At the r2SCAN+D3(BJ) level, AlPS4 (I222) (+0.8% biaxial strain in the (001) plane) shows a minimum optical phonon frequency ω_min at the Γ point (imaginary modes negative) of 74.13 cm-1.
According to EAM (force field), CuAgNi₂ (Fm3̄m, cubic) has a minimum optical phonon frequency ω_min at the Γ point (imaginary modes negative) of 163.1 cm-1.
At the PET-OMAD-S (machine-learned potential) level, In4AsSb3 (P-4m2) shows a minimum optical phonon frequency ω_min at the Γ point (imaginary modes negative) of 38.02 cm-1.
At the PET-MAD-S 1.6 (machine-learned potential) level, ordered Cd₁.₅Zn₁.₅CS (Cmm2, orthorhombic) shows a minimum optical phonon frequency ω_min at the Γ point (imaginary modes negative) of 21.44 cm-1.
At the PBEsol level, Sn₃Se₂Te (I4/mmm, tetragonal) (in the Pb₃Se₂Te lattice) shows a minimum optical phonon frequency ω_min at the Γ point (imaginary modes negative) of -63.63 cm-1.
According to LDA, ScInO3 (R3c) has a minimum optical phonon frequency ω_min at the Γ point (imaginary modes negative) of 144.6 cm-1.
At the PET-OMat-S (machine-learned potential) level, Al₄Co₆TaHf (Pmm2, orthorhombic) shows a minimum optical phonon frequency ω_min at the Γ point (imaginary modes negative) of 101.6 cm-1.
At the PBEsol level, ZnCdMgO₃ (Cm, monoclinic) shows a minimum optical phonon frequency ω_min at the Γ point (imaginary modes negative) of 86.17 cm-1.
At the PBEsol level, ordered Al₀.₇₅In₀.₂₅ (I4/mmm, tetragonal) (under biaxial strain of -2% in the (001) plane) (remark: doubtful: the k-mesh, or the interpolation on it, may be too coarse) shows a minimum optical phonon frequency ω_min at the Γ point (imaginary modes negative) of 111.7 cm-1.
According to PBEsol, ordered Si₀.₃₇₅Ge₀.₆₂₅ (Pmm2, orthorhombic) (+1.5% (100) biaxial strain, out-of-plane dimension fixed) has a minimum optical phonon frequency ω_min at the Γ point (imaginary modes negative) of 79.15 cm-1.
At the PBE level, ordered GaP₀.₆As₀.₄ (R3m, rhombohedral) shows a minimum optical phonon frequency ω_min at the Γ point (imaginary modes negative) of 48.98 cm-1.
At the r2SCAN level, ScCu2GaO4 (P-3m1) (+1.5% biaxial strain in the (0001) plane) shows a minimum optical phonon frequency ω_min at the Γ point (imaginary modes negative) of 51.73 cm-1.